delafossite CuAlO2 in R-3m was studied in HSE06 hybrid DFT, where its calculated E_gap equals 3.5 eV.
Ca4Mg2Sb3As in #8 (with the lattice vectors of Sr4Mg2Sb3As) was studied in HSE12s+SOC, where its calculated E_gap equals 1.4 eV.
AlPGeS in P3m1 was studied in DFT-LDA, where its average volume per atom equals 21 A^3/atom.
Ga2NAs in #156 (ε_biax = +0.5% in the (0001) plane) was studied in HISS, where its calculated E_gap equals 0.0 eV.
Within r²SCAN+rVV10, BaMnSn in P4/nmm is found to have an a of 4.795 Å, a c-axis lattice parameter of 7.980 Å, a calculated density of 5.629 g/cm^3 and an average nearest-neighbor distance of 3.086 Å.
Within WC, Sr2AsBr in #166 (+3.6% biaxial strain in (0001), no Poisson relaxation) is found to have a strain-induced change in total energy of 20.37 meV per atom and a half-trace of the in-plane stress tensor (compression negative) of 2.619 GPa.
MgZnS2 in #156 (uniaxially strained by +3% along [1-100], zero transverse strain) was studied in r2SCAN meta-GGA, where its average nearest-neighbor distance equals 2.383 Å, its shortest S nearest-neighbour distance equals 2.351 Å and its maximum first-shell S–neighbour separation r_max equals 2.481 Å.
Within DFT (PBEsol), γ-FeSi2 (ε_biax = +3.6% in the (001) plane) (remark: without LO-TO splitting) is found to have an ω_max(Γ) of 358 cm^-1.
Within DFT (PBEsol), CeAu2Cd in Fm-3m (remark: doubtful) is found to have a magnetic moment per atom of 0.1 μB/atom.
Pt3Cu in #139 was studied in EAM (force field), where its average volume per atom equals 14 A^3/atom.
Within PET-MAD-S 1.6+D3(BJ) (machine-learned potential), K5H4Br in #71 is found to have a frequency of the lowest Γ-point optical mode (negative values denote imaginary frequencies) of 12.38 cm^-1.
Mn3Ge in #139 (ε_biax = +0.5% in the (100) plane) was studied in DFT (PBEsol) (remark: not the ground state), where its magnetic moment per atom equals 1.2 μB/atom. In the lab, unstrained Mn3Ge (D0_22, I4/mmm) shows a saturation moment per atom of 0.23 μB (298 K, composition Mn3.4Ge).